Formula	Case	Method	Change in cation energy upon geometry optimization from the neutral structure [eV]	Change in anion energy upon geometry optimization from the neutral structure [eV]
gaseous ZrF(NMe2)2	name: bis(dimethylamido)fluorozirconium	ωB97M-V//ωB97X-D3(BJ)	-0.14	-0.04